{"formula": "Ti", "sg": "P63/mmc", "case": "interstitial N, most stable site, N next to 6 Ti", "xc": "DFT (r2SCAN)", "vibrational energy ħω of N in the fixed host (lowest of three modes) [meV]": 67, "vibrational energy ħω of N in the fixed host (middle of three modes) [meV]": 67, "vibrational energy ħω of N in the fixed host (highest of three modes) [meV]": 68}
{"formula": "otherwise H-covered diamond(001)-2×1", "case": "reaction C2H4(g) → C2H4* (addition to dangling bonds; one C atom bonds to the bare site) at a bare C atom, H on an adjacent C, 1.01 nm² surface cell", "xc": "rev-vdW-DF2//r2SCAN+rVV10", "remark": "r2SCAN+rVV10 missed its lab check on barriers", "activation barrier (from the adsorbed state) [eV]": 0.08, "transition-state energy (relative to the separated reactants) [eV]": -0.09, "reverse barrier [eV]": 0.93, "overall barrier (largest rise from any state to a later one) [eV]": 0.08}